Simulation summary

HSE06 gives a nitrogen-on-selenium substitution (NSe) in monoclinic O2 Sb2 Se3 Sr2 (C2/m) (4i Wyckoff site with reduced coordinates (0.37, 0, 0.3)) (remark: By its imaginary polar vibration the perfect crystal would distort at 0 K, and these numbers are for the undistorted form) a (0/1−) defect level above the top of the valence band of 0.00 eV and a (0/1−) defect level below the bottom of the conduction band of 1.16 eV.
HSE06 gives an aluminum-on-zinc substitution (AlZn) in cubic Be1 Se4 Zn3 (P-43m) a (1+/0) defect level above the top of the valence band of 2.96 eV and a (1+/0) defect level below the bottom of the conduction band of 0.03 eV.
HSE06 gives N vacancy in SrMg2N2 (P-3m1) (remark: further charges may be stable) a (3+/2+) defect level above the top of the valence band of 0.18 eV, a (3+/2+) defect level below the bottom of the conduction band of 2.73 eV, a (2+/1+) defect level above the top of the valence band of 0.97 eV, a (2+/1+) defect level below the bottom of the conduction band of 1.94 eV, a (1+/0) defect level above the top of the valence band of 2.90 eV and a (1+/0) defect level below the bottom of the conduction band of 0.01 eV.
HSE06 predicts that a calcium interstitial (Ca_i) in orthorhombic As2 Ca2 Mg1 (Cmc21) has a (2+/1+) defect level above the top of the valence band of 1.81 eV, a (2+/1+) defect level below the bottom of the conduction band of 0.09 eV, a (1+/0) defect level above the top of the valence band of 1.87 eV and a (1+/0) defect level below the bottom of the conduction band of 0.02 eV.